First-principles data

diffusive transport of copper along the Ir(111)/TiN(111) coincidence interface (TiN terminated by Ti), 16:13 supercell match, relative rotation 13.9°, with the strain (0.8% and 0.8%) applied to TiN | DFT (PBEsol) (remark: the same calculation in r2SCAN missed its lab check; an idealized interface; metastable, as the host can rebuild around the defect) | Cu_Ir–V_Ir pair migration barrier along [-101]: 2.65 eV | Cu_Ir–V_Ir pair migration barrier along [1-21]: 2.65 eV